Calculated properties

formula  space group  case  theory  result  experiment
BaPdF<sub>6</sub>  #166  -  r2SCAN+rVV10  density 5.24 g/cm³; energy above competing phases -199 meV/atom; cohesive energy 4.15 eV/atom  -
W<sub>2</sub>Ru<sub>4</sub>GaSb  #123  -  r2SCAN  density 13.41 g/cm³; energy above competing phases 204 meV/atom; cohesive energy 5.79 eV/atom; states at Fermi level 0.58 per eV per atom  -
Ca2PoI2  R-3m  -  rev-vdW-DF2  density 4.77 g/cm³  -
NaAlS<sub>2</sub>  #122  -  r2SCAN  density 2.11 g/cm³; energy above competing phases -56 meV/atom; cohesive energy 4.07 eV/atom  -
CeFeGe<sub>3</sub>  #107  -  PBE  density 7.49 g/cm³; energy above competing phases -28 meV/atom; cohesive energy 4.60 eV/atom; states at Fermi level 0.88 per eV per atom  -
ScRhSi2  Pnma  -  PBE  density 5.53 g/cm³; energy above competing phases -44 meV/atom; cohesive energy 5.66 eV/atom; states at Fermi level 0.18 per eV per atom  density 5.62 g/cm³ (ordered YZn3 type, from lattice constants, X-ray diffraction)
Sc3TlC  Pm-3m  -  r2SCAN  density 6.25 g/cm³; cohesive energy 5.12 eV/atom; states at Fermi level 0.06 per eV per atom  -
LiCrMoO4  C2221  -  r2SCAN+U  density 4.73 g/cm³; energy above competing phases 61 meV/atom  -
SrCu<sub>2</sub>GeSe<sub>4</sub>  #40  -  r2SCAN  density 5.25 g/cm³; energy above competing phases 12 meV/atom; cohesive energy 3.76 eV/atom  density 5.279 g/cm³ (orthorhombic, single crystal, from X-ray cell)
TbFeO<sub>3</sub>  #161  -  r2SCAN  density 7.54 g/cm³; energy above competing phases 50 meV/atom  TbFeO3 (orthorhombic perovskite, Pnma): density 7.66 g/cm³
NaTa<sub>3</sub>BS<sub>4</sub>  #6  ISPIN = 1  r2SCAN  density 7.03 g/cm³; cohesive energy 6.01 eV/atom; states at Fermi level 0.25 per eV per atom  -
Cd<sub>3</sub>O(OH)<sub>4</sub>  #164  -  r2SCAN+D3  density 5.58 g/cm³; energy above competing phases 23 meV/atom  -
RbLu2ScO5  C2/m  -  r2SCAN+rVV10  density 6.74 g/cm³; energy above competing phases 58 meV/atom; cohesive energy 6.62 eV/atom  -
Rh<sub>2</sub>UO<sub>6</sub>  #136  -  PBEsol  density 8.56 g/cm³  -
Hf<sub>3</sub>TiTe<sub>2</sub>  #12  -  PBEsol  density 10.42 g/cm³; states at Fermi level 0.74 per eV per atom  -
NaNi<sub>2</sub>F<sub>6</sub>  #193  -  r2SCAN+rVV10  density 3.83 g/cm³; cohesive energy 4.13 eV/atom  -
CeScS<sub>2</sub>  #166  -  PBE  density 5.07 g/cm³; energy above competing phases 12 meV/atom; cohesive energy 5.61 eV/atom; states at Fermi level 1.32 per eV per atom  -
Sr(OH)Cl·2H<sub>2</sub>O  #8  -  r2SCAN+rVV10  density 2.31 g/cm³; cohesive energy 3.91 eV/atom  -
LuCuSb<sub>2</sub>  #129  -  r2SCAN  density 9.07 g/cm³; energy above competing phases 38 meV/atom; states at Fermi level 0.29 per eV per atom  -
Th2Pt3Si5  Ibam  -  r2SCAN  density 11.07 g/cm³; energy above competing phases 38 meV/atom; cohesive energy 6.21 eV/atom; states at Fermi level 0.25 per eV per atom  -
LaCuSe<sub>2</sub>  #14  -  r2SCAN+rVV10  density 6.52 g/cm³; energy above competing phases -13 meV/atom; cohesive energy 4.99 eV/atom  density 6.65 g/cm³ (monoclinic, X-ray)
CdCrF<sub>6</sub>  #148  -  r2SCAN  density 4.34 g/cm³; energy above competing phases -38 meV/atom; cohesive energy 3.89 eV/atom  -
CsSiCl3  R3m  -  r2SCAN  density 2.69 g/cm³; energy above competing phases 167 meV/atom; cohesive energy 3.31 eV/atom  -
Tl<sub>3</sub>CrCl<sub>5</sub>  #140  -  PBE  density 5.05 g/cm³; energy above competing phases 101 meV/atom; cohesive energy 2.87 eV/atom  -